Simulation summary

crystal, space group, method, result, measured
ScZr₃Mn₂Al₆, "P3m1, no. 156", r2SCAN meta-GGA, average volume per atom 17.6 Å³/atom, -
cubic BaF2, Fm-3m, HSE06 hybrid DFT, calculated electronic band gap 8.83 eV, band gap = 10.5 eV